Simulation summary

Mg-for-Hf substitution in the amorphous HfO2 layer of an Ru(0001)-electrode stack, 2.9 Å from the electrode's outer plane at interface 1, at a site bonded to 5 O + 3 Ru, 10.5×10¹³ per cm²
functional: DFT (PBEsol)
remark: one site in one model
electron transfer to the electrode from the defect (QTAIM/Bader), number of electrons: -0.69
Bader charge of the Mg atom: 1.73 e

Ti replacing Ta in the TiN(001) / a-Ta2O5 / TiN(001) stack with 5.2 O atoms per nm² in excess, 2.6 Å from the electrode's outer plane at interface 1, at a site bonded to 1 N + 6 O, 8.6×10¹³ per cm²
functional: LAK
remark: one site in one model
electron transfer to the electrode from the defect (QTAIM/Bader), number of electrons: -0.35
Bader charge of the Ti atom: 2.37 e

Ge replacing Al in the Mo(110) / a-Al2O3 / Mo(110) stack with 6.2 O atoms per nm² in excess, 2.4 Å from the electrode's outer plane at interface 1, at a site bonded to 5 O, 8.9×10¹³ per cm²
functional: hybrid DFT (HSE06)
remark: one site in one model
electron transfer to the electrode from the defect (QTAIM/Bader), number of electrons: -0.23
Bader charge of the Ge atom: 1.53 e